formula & system & theory & remark & per-atom area change ΔA/A0 [%] \\
\hline
Ni5AsTe2 & Bi substituting for As in a sheet, 1 in 4 & DFT (r2SCAN) & doubtful: the reference from which the result counts may be unsound & 12.26 \\